Relaxed structures from a DFT study of SF6 adsorbed on hydroxylated bixbyite Y2O3(111), with 3.1 bridging OH per nm²

They can include metastable forms and reference structures, such as a clean host or a free molecule. Learned potentials proposed many of the starting structures, and made any amorphous part.

A slab (F6H12O78SY48, net moment 2 μB), relaxed in r2SCAN+rVV10 with the first 49 atoms held:
145
Lattice="14.9658 0 0 -7.4829 12.9608 0 0 0 32" pbc="T T F"
H -1.825 3.313 5.002
H 5.525 9.718 5.001
H -3.696 12.884 5
H 0.259 6.599 5.153
H -1.896 9.438 5.152
H 1.629 9.884 5.155
O -1.912 3.443 5.949
O 5.454 9.578 5.948
O -3.539 12.895 5.947
O 0.044 6.606 6.089
O -1.782 9.615 6.089
O 1.737 9.692 6.09
O 3.625 6.319 6.573
O -3.821 6.657 6.573
O 0.195 12.936 6.573
O 10.947 0.073 6.771
O 9.253 3.142 6.771
O 2.075 3.438 6.77
O 5.58 3.372 6.772
O 7.615 6.438 6.772
O 9.425 9.44 6.77
Y -1.958 5.545 7.085
Y 3.656 8.487 7.086
Y -1.699 11.879 7.085
Y 3.739 2.058 7.239
Y 7.326 2.067 7.162
Y 11.31 2.204 7.24
Y 9.509 5.306 7.162
Y 5.612 5.577 7.162
Y 7.397 8.688 7.24
Y 1.765 5.472 7.426
Y -0.001 8.637 7.362
Y -3.624 8.691 7.426
Y 1.857 11.748 7.427
Y 0.221 2.395 7.503
Y -5.519 11.567 7.505
Y 5.295 11.95 7.504
O 1.839 0.818 7.775
O 13.335 1.179 7.775
O 7.274 10.954 7.776
O 5.481 0.798 8.087
O 11.531 4.343 8.086
O -0.264 4.528 8.118
O 5.435 7.81 8.087
O 3.69 10.464 8.118
O -3.429 10.92 8.118
O -1.657 7.545 8.301
O 1.773 7.75 8.301
O -0.12 10.617 8.302
O 7.573 2.317 9.296
O 5.705 5.239 9.296
O 9.169 5.395 9.296
O 11.041 1.938 9.469
O 3.643 2.425 9.469
O 7.762 8.588 9.469
O 2.043 5.148 9.637
O -4.045 8.612 9.637
O 1.999 12.152 9.638
O 0.238 2.158 9.74
O -5.731 11.67 9.741
O 5.491 12.083 9.74
Y 2.101 0.939 10.101
Y 13.1 1.345 10.1
Y 7.247 10.667 10.101
Y 5.631 1.322 10.19
Y 11.002 4.211 10.189
Y 5.814 7.418 10.19
Y 7.482 4.317 10.347
Y 0.021 4.351 10.341
Y -3.723 10.762 10.342
Y 3.7 10.799 10.342
Y 9.144 1.231 10.455
Y 3.979 4.421 10.455
Y 1.88 7.292 10.539
Y 9.324 7.299 10.454
Y -2.106 7.681 10.539
Y 0.224 10.938 10.54
O -0.215 6.517 10.924
O 1.942 9.511 10.925
O -1.73 9.883 10.925
O 12.955 3.48 10.99
O 5.47 9.475 10.992
O -3.461 12.957 10.991
O 7.231 0.083 11.173
O 11.275 6.216 11.172
O 3.941 6.653 11.172
O 5.8 3.212 11.373
O 9.28 3.414 11.373
O 7.366 6.326 11.373
O 13.199 0.888 12.354
O 1.654 1.081 12.354
O 7.593 10.982 12.354
O 9.596 0.899 12.546
O 3.465 4.195 12.546
O 9.385 7.857 12.546
O 0.286 4.158 12.595
O -4.023 10.628 12.595
O 3.734 11.126 12.596
O 1.684 7.402 12.871
O -1.913 7.793 12.872
O 0.226 10.715 12.872
Y -1.714 3.123 13.163
Y 5.631 9.91 13.166
Y -3.918 12.878 13.165
Y -0.235 6.289 13.262
Y 2.15 9.606 13.263
Y -1.917 10.014 13.263
Y 7.482 12.957 13.31
Y 7.673 0.026 13.434
Y 3.671 6.299 13.434
Y 11.103 6.627 13.434
Y 9.376 3.091 13.522
Y 5.472 3.291 13.523
Y 7.597 6.572 13.523
Y 11.307 0.16 13.62
Y 1.97 3.083 13.62
Y 9.169 9.709 13.62
O -2.179 5.191 13.755
O 4.072 8.475 13.755
O -1.895 12.245 13.754
O 7.384 2.227 13.894
O 9.341 5.277 13.895
O 5.721 5.447 13.894
O 3.845 1.904 14.073
O 11.39 2.375 14.072
O 7.211 8.673 14.073
O -0.037 2.021 14.562
O 5.746 11.915 14.563
O -5.712 11.977 14.562
O 2.262 5.024 14.785
O -4.262 8.485 14.784
O 1.998 12.405 14.787
H 1.704 5.466 15.436
F 0.062 6.668 15.396
H -3.6 8.746 15.437
F -1.737 9.566 15.397
F 1.672 9.677 15.396
H 1.892 11.7 15.438
H -0.262 2.062 15.496
H 5.822 11.701 15.497
H -5.564 12.151 15.496
S 0 8.637 16.452
F -1.122 7.948 17.313
F 1.157 8.009 17.312
F -0.036 9.952 17.314
